Calculated properties

Task: estimate the HSE06 result for substitutional Se on the O site in monoclinic HfO2 [#14] (charge +1, spin 1/2, on the O site with 3 Hf at a mean 2.08 Å, about C1 symmetry, nucleus: Hf with 6 O at 2.04 to 2.19 Å and 1 Se at 2.49 Å, 2.49 Å from the atom with the most spin) (remark: this charge is never the stable one; the isotropic part lacks core polarization).
Answer: ¹⁷⁷Hf HFC principal value A_ii (lowest in magnitude) -12.9 MHz, intermediate-magnitude principal value of the ¹⁷⁷Hf hyperfine tensor -13.2 MHz and largest-magnitude principal value of the ¹⁷⁷Hf hyperfine tensor -15.0 MHz

Task: estimate the HSE06 result for Mn on Hf's site in HfZrO4 [Pc] (polar orthorhombic phase, Hf and Zr in alternate (001) planes, charge -2, spin 5/2, about C1 symmetry, nucleus: Hf with 7 O at 2.05 to 2.28 Å, 3.69 Å from the atom with the most spin) (remark: hardly checked against measurements for such a metal; the isotropic part lacks core polarization).
Answer: ¹⁷⁷Hf HFC principal value A_ii (lowest in magnitude) 0.58 MHz, intermediate-magnitude principal value of the ¹⁷⁷Hf hyperfine tensor 0.66 MHz and largest-magnitude principal value of the ¹⁷⁷Hf hyperfine tensor 0.89 MHz